Computed values

isolated AlN(0001) slab of 7 cation planes built from the P6_3mc wurtzite phase, 2×2 cell, 3 OH⁻ on the positive face and 3 H⁺ on the negative face, 1 Ga substituting Al per 33 Å² cell, dopants in the middle layers; r2SCAN on r2SCAN+rVV10 geometries (remark: not checked against measurements; sensitive to the arrangement of H; its sign can depend on which middle layer the dopants took); dopant-induced shift in the vacuum-level step ΔE_vac (P+ surface minus P− surface) -0.08 eV
amorphous In-Zn-O with In:Zn = 2:1, O atom (bonded to 3 In and 1 Zn at 1.99 to 2.23 Å), pristine structure from quench run 8; r2SCAN with semicore states (remark: such values missed their lab check; a learned potential made the glass; the sign means little, as η is near 1); electric quadrupole coupling constant C_Q of the O-17 nucleus -2.52 MHz
amorphous In-Ga-Zn oxide (In:Ga:Zn = 1:1:2), Zn atom (neighbours O at 1.92, 1.97, 2.00 and 2.21 Å; nearest metal Zn at 2.91 Å; 2.33 Å from the defect) at interstitial H (charge +1; as a hydroxyl; nearest metals Zn at 2.3 Å, Zn at 2.4 Å, Ga at 2.8 Å, Zn at 3.1 Å and Ga at 3.2 Å); r2SCAN ΔSCF (remark: not checked against measurements; a learned potential made the glass; without the cell's charged background, about 0.2 eV higher per unit of positive charge); Zn 2p core-level binding energy shift relative to the Zn average in the defect-free film 0.54 eV
O on N's site with added H near the interface of pseudomorphic Al0.25Ga0.75N on GaN(0001), 3.4 Å into the Al0.25Ga0.75N from interface 1, the Ga face, (0001), of GaN against Al0.25Ga0.75N; HSE06 (remark: one site in one model); net spin polarization N↑ − N↓ in charge state 0 0.00 μ_B
CH₃OH(ads) → CH₂OH(ads) + H(ads) on acetylacetonate-covered Rh(111) (1.9 ligands/nm²), 1.57 nm² cell, acac: acetylacetonate; harmonic transition-state theory on RPBE//rev-vdW-DF2 (remark: the barrier may be too high, as the path starts above the reactants' lowest state; any barrier to entering the layer is left out); log10 of the reactive sticking probability at 300 °C, assuming no blocking by the layer -9.7
hydrolysis of the Si–O bond in the SiO₂ cluster model SiF₃-OSiH₃ by H2O in aqueous solution, no additional explicit waters, 1 M etchant, associative pathway; ωB97M-V/C-PCM//B3LYP-D4 (remark: this method missed its lab check); effective activation Gibbs energy at 25 °C (maximum rise above the lowest preceding minimum, reactants included) 112.8 kJ mol⁻¹; per-bond log10 TST rate (rate in s⁻¹) in water alone at T = 25 °C -7.0
hydrogenated amorphous silicon carbonitride (SiCN:H) with 39% H (modelled as Si36N22C28H54), one CO2 molecule, at one cell's bottleneck, in a ring of 14 Si, 8 C and 6 N atoms, centred 1.98 Å from the nearest atom of the undisturbed glass, closest contact O to H 2.27 Å; r2SCAN+rVV10 (remark: the glass is a bond-switching model; for the intact gas, which may also react with the glass); length of the diffusive jump over the energy barrier 3.1 angstrom; largest shift in position of a glass atom from before to after the hop 0.7 angstrom; diffusion barrier of that individual hop from its less stable site, with coarser settings 0.05 eV; E_m of that single hop from its lower-energy site (coarser settings) 0.63 eV
Nb in place of one N atom 2.1 Å below the TiN(100) surface; r2SCAN+rVV10 on rescaled rev-vdW-DF2 geometries (remark: the same calculation in rev-vdW-DF2 missed its lab check on pure metals; metastable, as a structure with a displaced host atom lies over 1 eV lower); ΔE_sub for Nb replacing N, bulk Nb and gas-phase NH₃ − 3/2 H₂ references 11.51 eV; segregation energy E_seg with respect to the same type of site at a depth of 4.3 Å (negative if this site is favoured) 0.22 eV